DFT results

At the DFT-r2SCAN level, Hg₂ZnS₃(010) surface [Cmc2₁, orthorhombic] (S termination above Hg₂ZnS₂) shows an outer atoms move out from slab middle (S) of 0.10 Å.
At the DFT-HSE06 level, Tl-site Pb in Li₃TlTiS₄ [P4̄3m, cubic] shows a transition level above valence band (+1/0) of 2.77 eV and a transition level below conduction band (+1/0) of 0.83 eV.
According to DFT-r2SCAN, the (100) surface of YbMn4Al8 [I4/mmm] (ending in YbAl4 over Al and, on the other side, ending in Al over Al and 4 Mn) has a mean surface energy of 1.52 J/m² and a mean tensile surface stress averaged over directions of 0.1 N/m.
According to DFT-HSE06, a Ta-on-Y antisite defect in weberite-type Y₃TaO₇ [C222₁, orthorhombic] (site 8c at 0.23 0.27 0.26) (remark: further charges may be stable) has a transition level above valence band (+2/0) of 3.91 eV, a transition level below conduction band (+2/0) of 1.24 eV, a transition level above valence band (0/-2) of 4.32 eV, a transition level below conduction band (0/-2) of 0.83 eV, a transition level above valence band (-2/-3) of 4.33 eV and a transition level below conduction band (-2/-3) of 0.82 eV.
According to DFT-r2SCAN, HgP₂(010) surface [Pna2₁, orthorhombic] (P termination above Hg) has an outer atoms move out from slab middle (P) of -0.57 Å.
At the r2SCAN+rVV10 with HSE06 band edges level, Te-site F in zinc-blende cadmium telluride shows an emission width at 300 K (hole capture at charge -1) of 0.34 eV.
According to PBE0, O-site N in β-gallium oxide [C2/m, monoclinic] has a transition level above valence band (+4/+2) of 1.35 eV, a transition level above valence band (+2/+1) of 1.61 eV, a transition level above valence band (+1/0) of 1.99 eV and a transition level above valence band (0/-1) of 2.87 eV. Experimentally, Ga2O3 (β, C2/m) has a defect level above the valence band of 0.165 eV (film, for N, acceptor).
According to r2SCAN+rVV10 with HSE06 band edges, Te-site F in BaGaAlTe₄ [P4/nbm, tetragonal] has a unpaired electrons (charge +1) of 0.00, a unpaired electrons (charge 0) of 1 and a unpaired electrons (charge -1) of 0.00.
According to DFT-r2SCAN, pyrochlore lutetium stannate has an energy of formation of -2.79 eV/atom.
At the DFT-r2SCAN level, SrHfPt(103) surface [P4/nmm, tetragonal] (Sr termination above HfPt) shows a tensile surface stress averaged over directions of 0.8 N/m.
According to r2SCAN with HSE06 band edges, interstitial O in Ca11Al14O32 [C2] has a transition level above valence band (+1/0) of 0.60 eV, a transition level below conduction band (+1/0) of 4.30 eV, a transition level above valence band (0/-1) of 2.60 eV, a transition level below conduction band (0/-1) of 2.30 eV, a transition level above valence band (-1/-2) of 3.25 eV and a transition level below conduction band (-1/-2) of 1.65 eV.
According to r2SCAN+rVV10 with HSE06 band edges, a Cs vacancy defect in CsNiCl3-type cesium cadmium bromide (remark: further charges may be stable) has a unpaired electrons (charge +1) of 0.00, a unpaired electrons (charge 0) of 1 and a unpaired electrons (charge -1) of 0.00.
At the DFT-r2SCAN level, Ho₂In(101̄0) surface [P6₃/mmc, hexagonal] (HoIn termination above 2 Ho) shows a work function of 3.57 eV.
According to DFT-HSE06, Ba₆TeSe₂S₃(712̄) surface [C2/m, monoclinic] (Ba₂SeS (out of Ba₆TeSe₂S₃) termination above Ba₆TeSe₂S₃, from the bulk band edges) has an electron affinity of 2.09 eV.
According to r2SCAN with HSE06 band edges, Ce on In's site in InAlP2 [P-4m2] has a zero phonon line (electron capture at charge +1) of 1.88 eV, a relaxation energy (electron capture at charge +1) of 0.14 eV, a mean phonon energy (electron capture at charge +1) of 39 meV, a lower bound on the Huang Rhys factor (electron capture at charge +1) of 3.6, a classical barrier to nonradiative capture (electron capture at charge +1) of 5.21 eV and an emission peak if radiative (electron capture at charge +1) of 1.73 eV.
According to r2SCAN with HSE06 band edges, Th-site Pr in Rb₂ThF₆ [P6̄2m, hexagonal] (in the growth that favours it most) (remark: further charges may be stable) has a formation energy with Fermi level at valence band top (charge +1) of 0.97 eV, a formation energy with Fermi level at valence band top (charge 0) of 0.10 eV and a formation energy with Fermi level at valence band top (charge -1) of 2.81 eV.
At the r2SCAN+rVV10 with HSE06 band edges level, a Ga vacancy defect in chalcopyrite-ordered InGaAs₂ shows a transition level above valence band (-2/-3) of 0.71 eV and a transition level below conduction band (-2/-3) of 0.15 eV.
According to r2SCAN with HSE06 band edges, a native Ti interstitial in Ca₂TiO₄ [Pnma, orthorhombic] (remark: further charges may be stable) has a transition level above valence band (+1/0) of 5.04 eV and a transition level below conduction band (+1/0) of 0.79 eV.
At the r2SCAN with HSE06 band edges level, C on O's site in Li4WO5 [P-1] (site 2i at 0.37 0.18 0.96) (remark: further charges may be stable) shows an emission width at 300 K (hole capture at charge -2) of 0.71 eV.
According to r2SCAN with HSE06 band edges, H in an interstitial position in chalcopyrite BeSnP₂ has an emission width at 300 K (hole capture at charge -1) of 0.27 eV.
According to r2SCAN with HSE06 band edges, O-site N in La₂Ti₂SiO₉ [C2/m, monoclinic] (site 4i at 0.47 0 0.81) has a unpaired electrons (charge +3) of 0.00, a unpaired electrons (charge +2) of 1, a unpaired electrons (charge +1) of 0.00 and a unpaired electrons (charge -1) of 0.00.
At the r2SCAN+rVV10 level, a neutral Sb vacancy in BaZn2Sb2 [Pnma] (site 4c at 0.48 0.25 0.84, Sb-rich) (remark: ends as Zn on Sb's site beside a vacancy of Zn) shows a unrelaxed formation energy of 2.91 eV.
According to DFT-HSE06, the Be-F pair (Be_Si–Fᵢ) in 4H-silicon carbide (remark: Be_Si–F_i can rearrange into a lower defect) has a transition level above valence band (0/-1) of 1.00 eV, a transition level below conduction band (0/-1) of 2.14 eV, a transition level above valence band (-1/-3) of 2.82 eV and a transition level below conduction band (-1/-3) of 0.32 eV.
At the DFT-r2SCAN level, the (010) surface of Hf3AlN [Cmcm] (ending in half a plane of Al over 2 Hf) shows a work function of 4.76 eV.